compound; symmetry; system; theory; remark; result
SrCaIr2Al6; Amm2; -; HSE06; -; D(E) averaged from about 0.2 eV below to about 0.2 eV above EF 0.440 states/eV per atom
In3AlAs2Sb2; P-4m2; +3.6% [100] uniaxial strain, lateral dimensions fixed; BEEF-vdW; -; "strain energy per atom 9.193 meV per atom; σ_uniaxial (tensile > 0) 2.546 GPa"
Al3In2P2Sb3; Cm; -; optB88-vdW; -; effective mass of electrons 0.08 m_e
Hf2Se3; C2/m; -; LDA; -; D(E) averaged from about 0.2 eV below to about 0.2 eV above EF 0.409 states/eV per atom
Cd2PtO4; Cmmm; -; WC; without LO-TO splitting; highest Γ-point phonon frequency 556 cm⁻¹
NiGaGe2O6; R3; -; r2SCAN; -; enthalpy of formation -1.6 eV/atom
FrLiHgS2; I-4m2; -; PBEsol; doubtful; "orientationally averaged electronic relative permittivity εr,∞ 5.989; zero-frequency electronic refractive index (directional average) 2.447"
GaSH; P1; -; LDA; -; cell volume per atom 18 Å^3/atom